Simulation summary

α-Al2O3 (space group R-3c), Na on Al's site, charge -2, no free-carrier scattering, 1e20 defects/cm³ by r²SCAN + T-matrix and Boltzmann transport (remark: this method missed its lab check on dopants that give free carriers; the defect's scattering is probably a little low) → κ_L (⊥ c, 300 K) 33.6 W/(m·K), lattice thermal conductivity along the c axis at 300 K 34.7 W/(m·K)
diamond (C), substitutional arsenic impurity, q = +1, no scattering by free electrons or holes by PBEsol (partly with r²SCAN force constants) + T-matrix and Boltzmann transport (remark: the same calculation in r2SCAN missed its lab check on dopants that give free carriers; rough, as it's largely extrapolated to long waves; from a small supercell, whose images affect the defect strongly) → phonon thermal conductivity at 300 K and a defect density of 1 × 10²¹ cm⁻³ 171 W/(m·K)
3C-SiC (space group F-43m), Er on C's site, charge +3, Er relaxed off the site, like an interstitial beside a vacancy, no free-carrier scattering, 1e20 defects/cm³ by PBEsol (partly with r²SCAN force constants) + T-matrix and Boltzmann transport (remark: the same calculation in r2SCAN missed its lab check on dopants that give free carriers; the defect's scattering is probably a little low; may not be converged in the phonon mesh; from a small supercell, whose images affect the defect strongly) → κ_L (300 K, boundary MFP 20 nm) 24.4 W/(m·K), κ_L (300 K, boundary MFP 100 nm) 45.1 W/(m·K), κ_L (300 K, boundary MFP 1000 nm) 61.8 W/(m·K)
zinc-blende Ge0.5Si0.5, silicon-site vanadium, modeled as ordered, net defect charge -1 e, 2S = 2, defects at 1 × 10²⁶ m⁻³, scattering by free carriers omitted by PBEsol (partly with r²SCAN force constants) + T-matrix and Boltzmann transport (remark: the same calculation in r2SCAN missed its lab check on dopants that give free carriers; leaves out scattering by the defect's spin or reorientation; from a small supercell, whose images affect the defect strongly; the real, disordered material conducts heat much less well) → κ_L (300 K, boundary MFP 20 nm) 6.86 W/(m·K), κ_L (300 K, boundary MFP 100 nm) 13.4 W/(m·K), κ_L (300 K, boundary MFP 1000 nm) 23.8 W/(m·K)
B3 AlP, aluminum-site arsenic, charge state +2, free-carrier scattering neglected, defect concentration 1 × 10²⁰ cm⁻³ by PBEsol (partly with r²SCAN force constants) + T-matrix and Boltzmann transport (remark: the same calculation in r2SCAN missed its lab check on dopants that give free carriers) → phonon thermal conductivity at 300 K with the defect's mass mismatch but unchanged force constants 51.1 W/(m·K)
wurtzite ZnO (space group P63mc), Sc on Zn's site, charge +1, no free-carrier scattering, 1e20 defects/cm³, averaged over directions by HSE06 (partly with r²SCAN force constants) + T-matrix and Boltzmann transport (remark: the same calculation in r2SCAN missed its lab check on dopants that give free carriers; the defect's scattering is probably a little low) → κ_L (300 K, boundary MFP 20 nm) 10.2 W/(m·K), κ_L (300 K, boundary MFP 100 nm) 20.2 W/(m·K), κ_L (300 K, boundary MFP 1000 nm) 34.2 W/(m·K)
rock-salt MgO, magnesium-site arsenic, charge state +1, free-carrier scattering neglected, defect concentration 1 × 10²⁰ cm⁻³ by PBEsol (partly with r²SCAN force constants) + T-matrix and Boltzmann transport (remark: the same calculation in r2SCAN missed its lab check on dopants that give free carriers) → phonon thermal conductivity at 300 K with the defect's mass mismatch but unchanged force constants 45.5 W/(m·K)
BN (space group F-43m), Cl on N's site, charge +2, no free-carrier scattering, 1e20 defects/cm³ by PBEsol (partly with r²SCAN force constants) + T-matrix and Boltzmann transport (remark: the same calculation in r2SCAN missed its lab check on dopants that give free carriers; the defect's scattering is probably a little low; from a small supercell, whose images affect the defect strongly) → LTC at 300 K with the defect modelled solely by changes in interatomic force constants 635 W/(m·K)
c-BAs by r²SCAN + Boltzmann transport (3- and 4-phonon scattering) (remark: only informally compared with measurements) → isotopically pure lattice thermal conductivity at 300 K 1710 W/(m·K)
wurtzite BeO, beryllium-site silicon, uncharged defects, mean over crystal directions by HSE06 (partly with r²SCAN force constants) + T-matrix and Boltzmann transport (remark: the same calculation in r2SCAN missed its lab check) → k_L (300 K, defect conc. 1e17 cm⁻³) 381 W/(m·K), lattice component of the thermal conductivity at 300 K with 1 × 10¹⁸ defects per cm³ 373 W/(m·K), κ_ph (T = 300 K, n_def = 1 × 10¹⁹ cm⁻³) 310 W/(m·K), 300 K lattice thermal conductivity at a defect density of 1E20 cm-3 134 W/(m·K), phonon thermal conductivity at 300 K and a defect density of 1 × 10²¹ cm⁻³ 32.7 W/(m·K)
monoclinic Ga2O3, oxygen-site chlorine, orientation-averaged, 1×10²⁰ cm⁻³ defects in the +1 charge state, three-coordinate oxygen site bonded to two octahedral gallium atoms, without scattering by free carriers by r²SCAN + T-matrix and Boltzmann transport (remark: this method missed its lab check on dopants that give free carriers; the defect's scattering is probably a little low) → κ_L (300 K, boundary MFP 20 nm) 5.55 W/(m·K), κ_L (300 K, boundary MFP 100 nm) 8.95 W/(m·K), κ_L (300 K, boundary MFP 1000 nm) 13.7 W/(m·K)
diamond-cubic Ge, substitutional calcium impurity, net charge -2, off-centre Ca in the optimised geometry, akin to an interstitial with an adjacent vacancy, scattering by mobile carriers omitted by PBEsol (partly with r²SCAN force constants) + T-matrix and Boltzmann transport (remark: the same calculation in r2SCAN missed its lab check on dopants that give free carriers; rough, as it's largely extrapolated to long waves; from a small supercell, whose images affect the defect strongly; the host's gap nearly or wholly closes in this functional; rough, as an atom is too loosely held to be harmonic; sensitive to a small gap between the defect's levels) → phonon thermal conductivity at 300 K and a defect density of 1 × 10²¹ cm⁻³ 6.32 W/(m·K)
rutile SnO2, tin-site platinum, uncharged defects at 1E20/cm3, mean over crystal directions by r²SCAN + T-matrix and Boltzmann transport (remark: this method missed its lab check) → κ_L (300 K, boundary MFP 20 nm) 11.2 W/(m·K), κ_L (300 K, boundary MFP 100 nm) 21.2 W/(m·K), κ_L (300 K, boundary MFP 1000 nm) 33.3 W/(m·K)
cubic InP (space group F-43m), indium-site arsenic, charge state q = 0 by PBEsol (partly with r²SCAN force constants) + T-matrix and Boltzmann transport (remark: the same calculation in r2SCAN missed its lab check; from a small supercell, whose images affect the defect strongly) → k_L (300 K, defect conc. 1e17 cm⁻³) 50.4 W/(m·K), lattice component of the thermal conductivity at 300 K with 1 × 10¹⁸ defects per cm³ 45.4 W/(m·K), κ_ph (T = 300 K, n_def = 1 × 10¹⁹ cm⁻³) 30.9 W/(m·K), 300 K lattice thermal conductivity at a defect density of 1E20 cm-3 15.0 W/(m·K), phonon thermal conductivity at 300 K and a defect density of 1 × 10²¹ cm⁻³ 5.47 W/(m·K)
2H-AlN by PBEsol (partly with r²SCAN force constants) + Boltzmann transport (3- and 4-phonon and isotope scattering) (remark: only informally compared with measurements) → κ_L (⊥ c, 300 K) 321 W/(m·K), lattice thermal conductivity along the c axis at 300 K 297 W/(m·K); vs expt.: thermal conductivity = 2.5 W/(cm K) (single crystal, 300 K, grown by sublimation)
monoclinic HfO2, O vacancy, uncharged defect at a 4-coordinated O site, mean over crystal directions by PBEsol (partly with r²SCAN force constants) + T-matrix and Boltzmann transport (remark: the same calculation in r2SCAN missed its lab check; the host's anharmonic force constants fit less well than usual; a lower structure may have been missed; this charge state may not be the stable one) → k_L (300 K, defect conc. 1e17 cm⁻³) 13.1 W/(m·K), lattice component of the thermal conductivity at 300 K with 1 × 10¹⁸ defects per cm³ 13.1 W/(m·K), κ_ph (T = 300 K, n_def = 1 × 10¹⁹ cm⁻³) 13.1 W/(m·K), 300 K lattice thermal conductivity at a defect density of 1E20 cm-3 12.4 W/(m·K), phonon thermal conductivity at 300 K and a defect density of 1 × 10²¹ cm⁻³ 9.02 W/(m·K)